DFT results

Sc2CoRu in Fm-3m / r2SCAN / volume 16.0 Å³ per atom